Calculated properties

| crystal | space group | functional | CIE L* | a* coordinate in CIELAB color space | b* (CIELAB color) | chroma C* |
|---|---|---|---|---|---|---|
| trigonal Li3CmAs2 | #164 | r2SCAN meta-GGA | 69 | -2 | 6 | 6 |
| Ca2IrIn8 | P4/mmm | r2SCAN meta-GGA | 88 | -2 | 1 | 2 |
| Pt2ZnAl2 | P-3m1 | r2SCAN meta-GGA | 74 | -1 | -4 | 4 |
| monoclinic Mg4ScCa | #12 | r2SCAN meta-GGA | 85 | -2 | 3 | 4 |
| Ir3PtGe4 | Pm | r2SCAN meta-GGA | 74 | 1 | -1 | 1 |
| tetragonal AuPdMg6 | #139 | r2SCAN meta-GGA | 91 | 1 | 1 | 1 |
| tetragonal Ag5Cu3 | #99 | r2SCAN meta-GGA | 91 | 2 | 14 | 14 |
| tetragonal AlZn2CaSi | #119 | r2SCAN meta-GGA | 80 | -4 | -2 | 4 |